First-principles data

crystal	symmetry	system	method	surface energy γ [J/m^2]
(0 0 1)-oriented orthorhombic LuMnSi surface	Pnma, #62	-	DFT (r2SCAN)	1.77
(0 1 1)-oriented orthorhombic CsAuTe surface	Pmma, #51	-	r2SCAN+rVV10	0.29
(1 1 3)-oriented tetragonal DyIr₂Si₂ surface	P4/nmm, #129	-	DFT (r2SCAN)	1.87
Co2ZrAl	Fm-3m	(221) surface	DFT (r2SCAN)	2.49
(1 0 0)-oriented orthorhombic Ta₅V surface	Cmmm, #65	-	DFT-PBEsol	2.57
ZnInAsSe	R3m	(11-20) surface	r2SCAN+rVV10	0.57
(2 1 0)-oriented tetragonal Zr₃Ir surface	I4̄2m, #121	-	DFT (r2SCAN)	1.79
(1 1 0)-oriented cubic Na₃TeF surface	Pm3̄m, #221	-	DFT (r2SCAN)	0.46